Calculated properties

Q: What does r2SCAN meta-GGA give for Cu2PbSiSe2Te2 (C2)?
A: The lowest Γ-point phonon frequency excluding acoustic modes (imaginary reported as negative) is -29.42 cm^-1.

Task: estimate the r2SCAN meta-GGA result for Al2Se3 (Cc) (-2% biaxial strain in the (001) plane).
Answer: lowest Γ-point phonon frequency excluding acoustic modes (imaginary reported as negative) 57.28 cm^-1, one-third of the trace of the high-frequency dielectric tensor 5.501 and static refractive index n(0) averaged over directions 2.345

Q: What does r2SCAN meta-GGA give for HfBi2CaO6 (R3) ((0001) in-plane biaxial strain of -3.6%)?
A: The lowest Γ-point phonon frequency excluding acoustic modes (imaginary reported as negative) is 73.33 cm^-1.

Task: estimate the HSE06+D3(BJ) result for TiTe2 (P6_3mc) (+4.5% equibiaxial strain in (0001), other strain components zero).
Answer: lowest Γ-point phonon frequency excluding acoustic modes (imaginary reported as negative) 25.38 cm^-1

Q: What does DFT (PBEsol) give for Cd5Mg2Te7 (R3m)?
A: The lowest Γ-point phonon frequency excluding acoustic modes (imaginary reported as negative) is 15.68 cm^-1.

Task: estimate the r2SCAN meta-GGA result for In2Al2N3As (Pm) (-2% biaxial strain in the (001) plane).
Answer: lowest Γ-point phonon frequency excluding acoustic modes (imaginary reported as negative) 58.62 cm^-1

Q: What does DFT (PBEsol) give for SnZnCu2S4 (I-4)?
A: The lowest Γ-point phonon frequency excluding acoustic modes (imaginary reported as negative) is 76.93 cm^-1, the Tr(κ_L)/3 at 300 K is 12.42 W m⁻¹ K⁻¹, the phonon thermal conductivity κ_ph in the plane normal to c at 300 K is 12.37 W m⁻¹ K⁻¹, the lattice thermal conductivity κ_L along c at 300 K is 12.51 W m⁻¹ K⁻¹ and the mean phonon thermal conductivity κ_ph at 300 K, excluding phonon-isotope scattering is 12.67 W m⁻¹ K⁻¹.
In the lab, SnZnCu2S4 (I-4) shows a thermal conductivity of 4.72 W/(m K) (300 K).

Task: estimate the r2SCAN meta-GGA result for zinc-blende BeS (ε_[001] = -1%, uniaxial).
Answer: lowest Γ-point phonon frequency excluding acoustic modes (imaginary reported as negative) 559.0 cm^-1

Q: What does DFT (PBEsol) give for Ni10CoMn (C2/m)?
A: The lowest Γ-point phonon frequency excluding acoustic modes (imaginary reported as negative) is 147.4 cm^-1.

Task: estimate the DFT (PBEsol) result for SnCu2Y (Fm-3m).
Answer: lowest Γ-point phonon frequency excluding acoustic modes (imaginary reported as negative) 114.3 cm^-1, electron-phonon coupling constant λ 0.330 and electron mean free path λ (300 K) 10.40 nm

Task: estimate the SevenNet-l3i5 (machine-learned potential) result for AlZnRhIr (F-43m) (-2.4% equibiaxial strain in (110), other strain components zero).
Answer: lowest Γ-point phonon frequency excluding acoustic modes (imaginary reported as negative) 164.1 cm^-1

Q: What does rVV10 give for MgSbO2F (P21/m) (-1% uniaxial strain along [001])?
A: The lowest Γ-point phonon frequency excluding acoustic modes (imaginary reported as negative) is 84.75 cm^-1.

Q: What does r2SCAN meta-GGA give for MnLiCsTe2 (I-4m2) ((001) in-plane biaxial strain of -0.8%) (remark: not the ground state)?
A: The lowest Γ-point phonon frequency excluding acoustic modes (imaginary reported as negative) is 50.94 cm^-1.

Task: estimate the PET-OMat-S (machine-learned potential) result for In4PdNi (P4/mmm).
Answer: lowest Γ-point phonon frequency excluding acoustic modes (imaginary reported as negative) 77.30 cm^-1

Q: What does PET-MAD-S 1.6+D3(BJ) (machine-learned potential) give for Ga5PAs3Sb (Imm2)?
A: The lowest Γ-point phonon frequency excluding acoustic modes (imaginary reported as negative) is 55.22 cm^-1, the Tr(κ_L)/3 at 300 K is 21.62 W m⁻¹ K⁻¹ and the mean phonon thermal conductivity κ_ph at 300 K, excluding phonon-isotope scattering is 22.02 W m⁻¹ K⁻¹.

Task: estimate the r2SCAN meta-GGA result for CaSrO2 (P4/mmm).
Answer: lowest Γ-point phonon frequency excluding acoustic modes (imaginary reported as negative) 146.8 cm^-1

Q: What does HISS+SOC give for CsCuC2 (P4/mmm)?
A: The lowest Γ-point phonon frequency excluding acoustic modes (imaginary reported as negative) is 32.22 cm^-1.

Q: What does PET-OMAD-S (machine-learned potential) give for Pb2TlRbCl6 (R3)?
A: The lowest Γ-point phonon frequency excluding acoustic modes (imaginary reported as negative) is 39.45 cm^-1.

Task: estimate the DFT (PBEsol) result for WC-type NbN (ε = -3% along [11-20], all other strain components zero).
Answer: lowest Γ-point phonon frequency excluding acoustic modes (imaginary reported as negative) 548.4 cm^-1

Task: estimate the HSE06 hybrid DFT result for SnCdCl6 (R-3).
Answer: lowest Γ-point phonon frequency excluding acoustic modes (imaginary reported as negative) 59.98 cm^-1

Task: estimate the r2SCAN meta-GGA result for AlNaAsH (P6_3mc) (6 GPa).
Answer: lowest Γ-point phonon frequency excluding acoustic modes (imaginary reported as negative) 79.99 cm^-1, one-third of the trace of the high-frequency dielectric tensor 5.957, static refractive index n(0) averaged over directions 2.441 and refractive index difference n_e − n_o -0.400

Q: What does DFT (PBEsol) give for HgSn2Pb2S5 (Cm)?
A: The lowest Γ-point phonon frequency excluding acoustic modes (imaginary reported as negative) is 26.56 cm^-1.

Q: What does SevenNet-l3i5+D3(BJ) (machine-learned potential) give for Hg2Br3I (Cm) (0.5 GPa)?
A: The lowest Γ-point phonon frequency excluding acoustic modes (imaginary reported as negative) is 15.18 cm^-1.

Task: estimate the rVV10 result for alpha-N (Pa-3) (at 3 GPa) (remark: doubtful: the result may have an error that comes from the set-up or the analysis).
Answer: lowest Γ-point phonon frequency excluding acoustic modes (imaginary reported as negative) 25.89 cm^-1